Simulation summary

near-interface P_C in SiO$_{2}$/4H-SiC (polar faces), within the 4H-SiC layer, 1.2 Å from its Si-polar (0001) face adjoining SiO$_{2}$ at interface 1, site bonded to 4 Si by HISS (remark: one site in one model; one charge is only metastable; includes a wider rearrangement of the stack; its depth differs with its charge; the same calculation in HSE06 missed its lab check) -> transition level above valence band of 4H-SiC (+1/-1) 4.11 eV